Simulation summary

MACE-MPA-0 (machine-learned potential) run on Ba10CaLa (I4/mmm, tetragonal), +1% biaxial strain in the (100) plane (remark: without LO-TO splitting) finished: highest phonon wavenumber at q = 0 (without LO–TO splitting) = 109 cm⁻¹
HSE06+D3(BJ) run on Pt2TeS3 (P-3m1, trigonal) (remark: doubtful: it relaxed to a cell whose proportions differ from the given one's by over 8%) finished: theoretical energy band gap = 0.00 eV
HSE06 run on Ba2CoZnN (P4/mmm, tetragonal) finished: bulk modulus B_0 = 55 GPa
SevenNet-l3i5+D3(BJ) (machine-learned potential) run on Zn3Se2Te (Imm2, orthorhombic), -3% biaxial strain in the (001) plane finished: volume per atom = 24.0 Å³ per atom
SevenNet-l3i5 (machine-learned potential) run on Zr4Ti2AgIn (Pm) finished: volume per atom = 20.8 Å³ per atom
HSE06 run on Nb3Hg (Pm-3n) finished: theoretical energy band gap = 0.00 eV
r2SCAN run on Fe2P-type Pd2Ge finished: density of states N(E) averaged over approximately E_F ± 0.4 eV = 0.229 states/eV per atom, highest zone-center phonon frequency of the computed cell = 233.3 cm⁻¹
r²SCAN+SOC run on BaSrPdZn (R3m, rhombohedral) finished: volume per atom = 35.6 Å³ per atom
HSE06 run on V3IrGeSi3 (R3) finished: ΔE_f = -0.54 eV atom⁻¹
PBEsol+SOC run on YMn2Si2 (Fmmm, orthorhombic) finished: net magnetic moment μ = 0.73 Bohr magnetons per atom
PBEsol run on RhCu (P4mm, tetragonal) (remark: without LO-TO splitting) finished: highest phonon wavenumber at q = 0 (without LO–TO splitting) = 266 cm⁻¹
r2SCAN run on CaTiCu2 (P4/mmm, tetragonal) finished: density of states N(E) averaged over approximately E_F ± 0.2 eV = 0.754 states/eV per atom, average v_F = 3.009 10⁵ m/s, degree of spin polarisation around E_F = 17.33 %, maximum atom-resolved spin moment = 0.413 Bohr magnetons, free-carrier plasma energy averaged over all directions = 3.707 eV, ħω_p,ab = 4.226 eV